Cs3SbF6 in R3
functional: DFT-r2SCAN
mean electronic dielectric constant ε_∞: 2.366
static refractive index n(0) averaged over directions: 1.538
optical birefringence (extraordinary minus ordinary): -0.016

Cd4SiGeO8 in F-43m, on the lattice of Zn4SiGeO8
functional: HLE16
mean electronic dielectric constant ε_∞: 3.351
static refractive index n(0) averaged over directions: 1.831
optical birefringence (extraordinary minus ordinary): 0.000